DFT results

According to PBEsol, the (110) surface of Ti7Nb3 (space group C2/m) (13.0 Å film) has a work function φ of 3.87 eV.
At the r2SCAN+D3(BJ) level, a sheet of NbCoTe2 (space group Cmce) (1 layer) shows a work function φ of 4.53 eV.
According to r2SCAN, a (110)-oriented Ag2CuIn4 surface (space group C2/m, #12) (4.1 Å film) has a work function φ of 4.10 eV.
At the PBEsol level, the (100) surface of LaRhSn2 (space group Cmcm) (4.5 Å film) shows a work function φ of 3.48 eV.
At the r2SCAN level, the (0001) surface of Mg3Hf3Zr (space group P63/m) (12.3 Å film) shows a work function φ of 4.08 eV.
According to HSE12s, a (11-20)-oriented NbAuAl surface (space group P-6m2, #187) (8.7 Å film) (remark: doubtful: the smearing may have much effect on the result) has a work function φ of 4.71 eV.
According to optB88-vdW, a (010)-oriented MnP-type WP surface (9.7 Å film) has a work function φ of 4.77 eV.
At the PBEsol level, a (010)-oriented PtBi2 surface (space group Pnnm, #58) (10.2 Å film) shows a work function φ of 4.18 eV.
At the HSE06 level, a 2D sheet of VMn3Te8 (space group R-3m, #166) (2 layers) shows a work function φ of 5.20 eV.
According to HSE06, a (001)-oriented Au3Ag2In surface (space group P2/m, #10) (12.8 Å film) (remark: doubtful: the k-mesh, or the interpolation on it, may be too coarse) has a work function φ of 4.33 eV.
At the HSE06 level, a (010)-oriented RhNiCu2 surface (space group C2/m, #12) (5.1 Å film) (remark: doubtful) shows a work function φ of 4.26 eV.
At the LDA level, a (100) film of GaSb (about 14 Å thick, with Bi for the outermost Sb) shows a work function φ of 4.42 eV.
At the HSE06 level, the (100) surface of ScRh2Si (space group I4/mmm) (8.2 Å film) shows a work function φ of 3.84 eV.
At the HSE06 level, a (110)-oriented CoAgCu4 surface (space group P4mm, #99) (3.7 Å film) shows a work function φ of 4.55 eV.
At the r2SCAN level, N replacing C (NC) in a sheet of Sc4C2F3 (1 in 8) (remark: doubtful) shows a work function φ of 3.69 eV.
According to optB88-vdW, a (100)-oriented ZrPt7Si2 surface (space group I4/mmm, #139) (4.0 Å film) has a work function φ of 5.22 eV.
At the r2SCAN level, a (110)-oriented Heusler NbNi2Ga surface (space group Fm-3m, #225) (4.2 Å film) shows a work function φ of 4.62 eV.
At the HSE06 level, a slab cut parallel to the (10-10) plane of Mg5Bi (about 8 Å thick ({11-20} on the underlying hexagonal axes), with In for the outermost Mg) shows a work function φ of 3.82 eV.
At the r2SCAN+SOC level, a (101)-oriented NbCu2 surface (space group I4/mmm, #139) (10.5 Å film) shows a work function φ of 4.42 eV.
At the r2SCAN level, a (111)-oriented Rh3Ga surface (space group Pm-3m, #221) (10.9 Å film) shows a work function φ of 4.90 eV.
According to r2SCAN, a (100)-oriented MgLa2Y surface (space group I-4m2, #119) (9.9 Å film) has a work function φ of 2.91 eV.
According to r2SCAN, the (110) surface of Ca5RhPd4 (space group P4/mmm) (7.4 Å film) has a work function φ of 3.33 eV.
At the HSE06 level, a (010)-oriented HfZrBi surface (space group Pnma, #62) (7.8 Å film) shows a work function φ of 3.51 eV.
According to HSE06, the (311) surface of W (space group Pm-3n) (5.1 Å film) has a work function φ of 4.22 eV. Experiment gives W (Im-3m) a work function of 4.55 eV ((311) face, 300 K, thermionic electron beam method).